Calculated properties

clean NiSi(010) (Pnma setting, b the shortest axis), surface Ni atom (bonded to 6 Si, and to Hf of the adsorbate; 1.3 Å below the adsorbate-free surface's top heavy atom; one of 2 alike) beside reacted HfI4 (split into HfI2 (on Ni and Si), I (on Ni) and I (on Si)), adsorption density 0.89 nm⁻² | PBEsol ΔSCF on r²SCAN+rVV10 geometries (remark: its lab check passed, but had no case like this; the thin slab distorts; the surface is metastable, as it has a lower form; its calibration, in a metal, may not carry over; other products may be lower) | E$_B$(Ni 2p3/2) (E$_F$ = 0, calibrated to one experimental line) 853.14 eV